[HSE06 with spin–orbit coupling] tetragonal Sn₂CdBeAs₄ [I-4], electrons: Seebeck coefficient at 300 K (doping 1e+18 per cm³) = -186 μV/K, Seebeck coefficient at 300 K (doping 1e+19 per cm³) = -104 μV/K, Seebeck coefficient at 300 K (doping 1e+20 per cm³) = -56 μV/K